Calculated properties

At the r²SCAN level, Au3InSn2 (I4/mmm) shows a wavelength (dip in reflectance) of 720 nm and a reflectance (dip in reflectance) of 80 %.
At the r²SCAN level, AlRu$_{2}$Sb (Fm$\bar{3}$m, cubic) shows a volume of 14.9 Å³/atom.
According to r²SCAN, Ni$_{9}$CoGe$_{2}$ (P4/mmm, tetragonal) has a site moments (Co) of 2.13 μB.
At the r2SCAN+rVV10 level, Cs2RbPb2Cl7 (I4/mmm) shows a field gradient Vzz (Cs) of -4.43 ×10²¹ V/m², a field gradient's asymmetry (Cs) of 0.00, a quadrupole coupling size (Cs) of 0.367 MHz, a highest NQR line (Cs) of 0.079 MHz, a field gradient Vzz (Rb) of 0.69 ×10²¹ V/m² and a field gradient's asymmetry (Rb) of 0.00.
According to r2SCAN+rVV10 shifted to the HSE06 gap, PuHCl$_{4}$ (P$\bar{1}$, triclinic) has a refractive index at long wavelengths of 1.77, an electronic permittivity of 3.14, a refractive index at 589 nm of 1.80, a birefringence at long wavelengths of 0.064, a birefringence at 589 nm of 0.069 and a Abbe number of 36.
At the r²SCAN level, GeIrO$_{4}$ (Cmmm, orthorhombic) shows a mean Bader basin volume (Ge) of 6.4 Å³, a mean Bader basin volume (Ir) of 11.7 Å³ and a mean Bader basin volume (O) of 10.6 Å³.
At the r2SCAN+U level, VBO3 (P21/m) shows a formation energy of -2.59 eV/atom.
According to r²SCAN, Mg3Co2P2 (Cmcm) has a permittivity at 633 nm (ε1) of 1.0 and a permittivity at 633 nm (ε2) of 13.
According to r2SCAN+U shifted to the HSE06 gap, CrGaLiO$_{4}$ (C2/c, monoclinic) has a calculated onset above band gap of 0.12 eV, an onset of direct absorption at 10 per μm of 2.52 eV, a direct absorption at 589 nm of 0.00 per μm and an efficiency of an ideal solar cell 0.5 μm thick by direct absorption of 15.4 %.
At the r2SCAN+rVV10 level, Bi$_{2}$Ba$_{4}$O (P2$_{1}$/m, monoclinic) shows a nearest neighbours (Ba–O) of 2.42 Å and a nearest neighbours (Ba–Bi) of 3.45 Å.
At the r²SCAN level, AlNi$_{14}$Ta (P4/mmm, tetragonal) shows a formation energy of -0.16 eV/atom.
According to r²SCAN, ZnPd$_{6}$Sb$_{2}$ (P$\bar{6}$2m, hexagonal) has a resistivity times mean free path along worst axis of 19.2 ×10⁻¹⁶ Ω m².
At the r²SCAN level, CuIr$_{5}$Ti$_{6}$ (Cmmm, orthorhombic) shows a colour CIELAB (L*) of 76, a colour CIELAB (a*) of 2, a colour CIELAB (b*) of 1 and a colour CIELAB (C*) of 2.
According to r²SCAN, TlRbGeO$_{2}$S (P$\bar{1}$, triclinic) has a formation energy of -1.34 eV/atom.
According to r2SCAN+rVV10, InRb$_{3}$P$_{2}$ (P$\bar{1}$, triclinic) has an electrons per atom (filled shells, Rb 4p) of 6.0, a band centre from the valence band top (filled shells, Rb 4p) of -12.11 eV, an electrons per atom (filled shells, In 5s) of 1.1, a band centre from the valence band top (filled shells, In 5s) of -5.71 eV, an electrons per atom (filled shells, In 5p) of 1.9 and an electrons per atom (filled shells, P 3p) of 4.3.
At the r²SCAN level, ZnSc$_{2}$Se (Cmcm, orthorhombic) shows a reflectance (450 nm) of 30 %, a reflectance (550 nm) of 38 %, a reflectance (633 nm) of 48 % and a reflectance (650 nm) of 50 %.